Within r2SCAN with independent particles and G0W0's gap, where absorption reaches 1 per μm, LuMgScSe4 [Imma] (gap: G0W0, wavelength: 450, thickness: 500) (remark: 0.45 eV above the gap) is found to have a photon energy at which absorption reaches 1 per μm of 3.36 eV.